Task: estimate the r²SCAN+rVV10 result for Cs2Ga2TeS3 (space group Cm, no. 8).
Answer: electron density of states mass 2.0 m_e, effective density of conduction states at 300 K 7.1e+19 per cm³, distance to the next conduction band 0.64 eV, hole mass 0.98 m_e, hole density of states mass 2.2 m_e and effective density of valence states at 300 K 8.1e+19 per cm³

Q: What does r²SCAN give for BaZnMo2O8 (space group P-3m1, no. 164)?
A: The electrons per atom (filled shells, Ba 5p) is 5.9, the band centre from the valence band top (filled shells, Ba 5p) is -10.25 eV, the electrons per atom (filled shells, Zn 3d) is 9.9, the band centre from the valence band top (filled shells, Zn 3d) is -3.43 eV, the electrons per atom (filled shells, Mo 4d) is 3.4 and the band centre from the valence band top (filled shells, Mo 4d) is -3.50 eV.

Q: What does r²SCAN give for ScPdIn (space group P-62m, no. 189)?
A: The volume is 19.4 Å³/atom.

Q: What does r²SCAN+U+rVV10 shifted to the HSE06 gap give for Tl3CdMn2Cl9 (space group P-3m1, no. 164)?
A: The onset of direct absorption at 1 per μm is 4.57 eV, the calculated onset above band gap is 0.33 eV, the onset of direct absorption at 10 per μm is 5.55 eV, the direct absorption at 589 nm is 0.00 per μm and the efficiency of an ideal solar cell 0.5 μm thick by direct absorption is 0.0 %.

Q: What does r²SCAN give for HfGe (space group Fm-3m)?
A: The interband ε2 (3 eV) is 15 and the interband ε2 (5 eV) is 16.

Q: What does r²SCAN shifted to the HSE06 gap + SOC give for Pb2CdO2IBr (space group Cm, no. 8)?
A: The onset of direct absorption at 1 per μm is 2.97 eV, the calculated onset above band gap is 0.24 eV, the onset of direct absorption at 10 per μm is 3.63 eV, the direct absorption at 589 nm is 0.00 per μm and the efficiency of an ideal solar cell 0.5 μm thick by direct absorption is 4.5 %.

Task: estimate the r²SCAN+rVV10 result for C3H4EuN4O3 (space group P21/c, no. 14).
Answer: net magnetic moment 0.47 μB/atom

Task: estimate the r²SCAN result for LiCu3TiSe4 (space group P-43m, no. 215).
Answer: mean electron effective mass 1.60 m_e

Q: What does r²SCAN give for MnCrVSe4 (space group Cm)?
A: The elastic constant (C46) is 1.8 GPa.

Task: estimate the r²SCAN result for Sr2Pd3CuAl4 (space group P-4m2, no. 115).
Answer: mean Bader charge (Sr) 1.38 e, mean Bader charge (Pd) -2.27 e, mean Bader charge (Cu) -1.14 e and mean Bader charge (Al) 1.30 e

Q: What does r²SCAN+rVV10 give for elpasolite Cs2LiEuCl6?
A: The energy above hull is 0.0 meV/atom, the cohesive energy is 3.72 eV/atom and the density is 3.70 g/cm³.

Task: estimate the r²SCAN result for Zr4PdCu3 (space group Pmm2, no. 25).
Answer: resistivity times mean free path along worst axis 51.2 ×10⁻¹⁶ Ω m²